First-principles data

Task: estimate the HSE06 ΔSCF on r²SCAN+rVV10 geometries result for a surface Zn atom (bonded to 4 O, and to Cl of the adsorbate; 1.2 Å below the adsorbate-free surface's top heavy atom) beside reacted TaCl5 (split into Cl4Ta (on O and Zn) and Cl (on Zn)) on hydroxylated wurtzite ZnO(0001), with 5.6 bridging OH per nm² (coverage 0.92 per nm²) (remark: its lab check passed, but had no case like this; the slab has an unscreened polarization field; the slab's own field lowers the top's lines by roughly 0.2 eV against the substrate's; its calibration, in a metal, may not carry over; other products may be lower).
Answer: core-level Zn 2p3/2 binding energy (from the vacuum level of the adsorbate-free surface, calibrated to one measured line) 1024.38 eV